Calculated properties

Formula, Space group, Case, Method, Remark, Highest-frequency Γ mode without LO–TO splitting [cm-1]
bismuth oxyselenide (Bi2O2Se), I4/mmm, P = 5 GPa, GGA-PBEsol, without LO-TO splitting, 458
RaSnF6, R-3, at 12 GPa, r²SCAN+D3(BJ), without LO-TO splitting, 607
In3Al2P2Sb3, R3m, -, r²SCAN, without LO-TO splitting, 344
PbSi4C, Imm2, -, PET-OMat-S (machine-learned potential), without LO-TO splitting, 580
Ba2ZnF6, P-3m1, -, r²SCAN, without LO-TO splitting, 452
Pt4InGa3Ge4, P-43m, -, MACE-MPA-0 (machine-learned potential), without LO-TO splitting, 190
FrLuO2, P63/mmc, -, r²SCAN+D3(BJ)-ATM, without LO-TO splitting, 476
MgCd3Te4, C2/m, -, PET-OMat-S (machine-learned potential), "doubtful: the cells may differ in a second way, such as a distortion that only some of them made, so their differences needn't come from the stated change; without LO-TO splitting", 212
K2CaHfS4, P2/m, -, BEEF-vdW, without LO-TO splitting, 305
CdGePAs, I212121, -, r²SCAN, without LO-TO splitting, 355
YVOSe2, C2/m, P = 5 GPa, r²SCAN, without LO-TO splitting, 521
HfZrGeP, R3m, -, PET-OMat-S (machine-learned potential), without LO-TO splitting, 356